Computed values

* AlGaN2 [P4/mmm], uniaxially strained by +0.5% along [110]: GGA-PBEsol volume 8.9 Å3/atom
* Ga2Al2SbAs3 [R3m]: PBE+D3(BJ) (remark: doubtful: it includes the strain energy of another functional's geometry) formation energy -0.28 eV atom⁻¹
* SrFeCO2 [P4/mmm]: GGA-PBEsol density of states within about 0.2 eV of the Fermi energy 0.349 states/eV per atom, spin polarization near the Fermi level -3.95 %, max. atomic spin moment m_s 2.069 μB
* ZnIn2 [I4/mcm]: GGA-PBE a 7.031 angstrom, c-axis lattice parameter 5.575 angstrom, crystallographic density D_x 7.109 g cm⁻³, mean nearest-neighbour distance 2.928 angstrom
* Sr2TiSnO6 [I4/m], +2% uniaxial strain along [110]: vdW-DF-C09 E_strain 3.829 meV atom⁻¹, tension-positive uniaxial stress 4.737 GPa
* AgInAsCl [I212121], -2% biaxial strain in the (001) plane: optB88-vdW E_strain 2.172 meV atom⁻¹, average in-plane normal stress (+ tensile, − compressive) -0.630 GPa
* dhcp palladium: GGA-PBEsol density of states within about 0.2 eV of the Fermi energy 2.160 states/eV per atom, average band velocity magnitude at E_F 2.383 10⁵ m/s
* NiSnV2O8 [C2/m]: DFT-LDA (remark: doubtful) effective mass of electrons 2.85 mₑ
* HfZrSi2O8 [Immm]: LAK hole effective mass (harmonic mean over directions) 1.733 mₑ
* BiGaSe2Te, atomically thin sheet, at the lattice parameters of BiSbSe2Te: GGA-PBEsol computed bandgap 0.00 eV
* MgZnTi2O6 [Cm]: GGA-PBE effective mass of electrons 1.57 mₑ
* zinc-blende AlP [F-43m], +3.38% shear strain between [110] and [001]: PET-OMAD-S (machine-learned potential) (remark: without LO-TO splitting) top zone-centre optical mode 435 cm^-1; vs expt.: unstrained AlP (zincblende, F-43m): zone-centre TO phonon = 439.4 cm⁻¹ (single crystal)
* CsTlF3 [Fm-3m], -1% (001) biaxial strain: DFT-LDA E_strain 1.878 meV atom⁻¹, average in-plane normal stress (+ tensile, − compressive) -1.114 GPa
* NbNiSi [F-43m], at 3 GPa: revTPSS density of states within about 0.2 eV of the Fermi energy 0.857 states/eV per atom, average band velocity magnitude at E_F 3.331 10⁵ m/s
* WSnSe4 [Pmn21]: rev-vdW-DF2 density of states within about 0.4 eV of the Fermi energy 0.413 states/eV per atom
* LaLuO3 (lanthanum lutetium oxide) [P3m1], uniaxially strained by -1% along [0001]: GGA-PBEsol a 3.757 angstrom, c-axis lattice parameter 5.814 angstrom, crystallographic density D_x 8.456 g cm⁻³, mean nearest-neighbour distance 2.267 angstrom, minimum first-shell coordination distance d_min of Lu 2.134 angstrom, distance from lutetium to the furthest atom in its first coordination sphere 2.200 angstrom
* CaCuOSe [Pmmm], at the lattice parameters of CaCuOS: PBE+D4 (remark: doubtful) density of states within about 0.2 eV of the Fermi energy 0.245 states/eV per atom
* TaNbSe3 [P21/m]: PET-OMAD-S (machine-learned potential) (remark: without LO-TO splitting) top zone-centre optical mode 300 cm^-1
* PbSrTi2O6 [Pmm2]: SevenNet-0 (machine-learned potential) formation energy -2.77 eV atom⁻¹
* SnGeSi [Cm], +0.8% (100) biaxial strain: GGA-PBE distance from tin to the furthest atom in its first coordination sphere 2.787 angstrom, lattice strain perpendicular to the (100) planes -0.534 %
* Ce3ZrO8 [C2/c]: GGA-PBEsol minimum distance from Zr to any other atom 2.097 angstrom
* Ta4Co6RhCu [Cm], -1.6% (100) biaxial strain: SevenNet-l3i5 (machine-learned potential) E_strain 6.051 meV atom⁻¹, average in-plane normal stress (+ tensile, − compressive) -4.630 GPa
* Ti2MoS2Se4 [P3m1]: GGA-PBE computed bandgap 0.00 eV
* NiCu3 [C2/m], +2.25% (001) biaxial strain: MACE-MPA-0 (machine-learned potential) E_strain 5.807 meV atom⁻¹, average in-plane normal stress (+ tensile, − compressive) 3.483 GPa
* Ni2Al [P-3m1]: GGA-PBEsol density of states within about 0.2 eV of the Fermi energy 0.568 states/eV per atom
* PbAl2HfO6 [P4/mmm]: GGA-PBE (remark: doubtful) hole effective mass (harmonic mean over directions) 2.496 mₑ
* PbGe5 [C2/m], +1.5% uniaxial strain along [100]: GGA-PBE density of states within about 0.4 eV of the Fermi energy 0.220 states/eV per atom, tension-positive uniaxial stress 1.072 GPa
* CsLiSnN2 [P-4m2], +1% (001) biaxial strain: PBEsol+D3(BJ) volume 18.6 Å3/atom
* Ni2TiO4 (nickel orthotitanate) [Fd-3m]: PET-OMat-S (machine-learned potential) volume 10.6 Å3/atom
* Sr2NbZrO6 [P4/mmm]: GGA-PBE density of states within about 0.2 eV of the Fermi energy 0.210 states/eV per atom
* YSc4InN6 [Cm], -1% (100) biaxial strain: r²SCAN computed bandgap 0.81 eV
* CuCrTiS4 [Ima2]: GGA-PBEsol formation energy -0.95 eV atom⁻¹